orthorhombic CoCs₂O₃ (Cmce) / r2SCAN+U / magnetic moment per atom 0.00 μB per atom
monoclinic C₆HfNb₅ (C2/m) / PBEsol / magnetic moment per atom 0.00 μB per atom
Sr5Sb3 (P63/mcm) / r2SCAN+rVV10 / magnetic moment per atom 0.12 μB per atom
orthorhombic IrMgRh₂ (Imm2) / r2SCAN / magnetic moment per atom 0.00 μB per atom
trigonal Ca₂O₃V (P3̄m1) / r2SCAN+rVV10 / magnetic moment per atom 0.00 μB per atom
trigonal Ag₂CaSe₂ (P3̄m1) / r2SCAN / magnetic moment per atom 0.00 μB per atom
monoclinic CdHf₁₅Si₁₆ (Cm) / r2SCAN / magnetic moment per atom 0.00 μB per atom
orthorhombic CoO₄Ru (Cmmm) / r2SCAN / magnetic moment per atom 0.00 μB per atom
orthorhombic Ga₅Ho₂Ni₃ (Cmc2₁) / r2SCAN (remark: 4f moments left out) / magnetic moment per atom 0.00 μB per atom
wurtzite GaN (P6₃mc) / HSE06+D3 / magnetic moment per atom 0.00 μB per atom
BC18O2F15 (P-1) / r2SCAN+rVV10 / magnetic moment per atom 0.00 μB per atom
Sc2NiAl4Ge2 (I4/mmm) / r2SCAN+rVV10 / magnetic moment per atom 0.00 μB per atom
orthorhombic ScTe₂ (Pnma) / r2SCAN+rVV10 / magnetic moment per atom 0.00 μB per atom
tetragonal PtRuV₂ (I4/mmm) / r2SCAN / magnetic moment per atom 0.00 μB per atom
La2Rh2In (C2/c) / r2SCAN / magnetic moment per atom 0.00 μB per atom
tetragonal FePt₂Ti (P4/mmm) / r2SCAN / magnetic moment per atom 0.49 μB per atom